Calculated properties

We ran r2SCAN on r2SCAN+rVV10 geometries on intact adsorbed tBuOH on bare Cu(111) (coverage 1.14 per nm²) and found that its Φ_(surface+adsorbate) is 3.69 eV.